RPBE run on Rh solute at the Σ5(310)[001] STGB in bcc Mo, 1 solute atom per 0.78 nm² (remark: only its sign in r2SCAN was checked against measurements) finished: effect of solute on work of separation, per solute atom, Rice-Wang (positive = cohesion-enhancing, negative = embrittling), without solute rearrangement to other surface sites = -0.62 eV
PBEsol run on Hf solute at the Σ9(221)[11̄0] STGB in fcc Cu, 1 solute atom per 0.77 nm² (remark: only its sign in r2SCAN was checked against measurements) finished: effect of solute on work of separation, per solute atom, Rice-Wang (positive = cohesion-enhancing, negative = embrittling), without solute rearrangement to other surface sites = 0.62 eV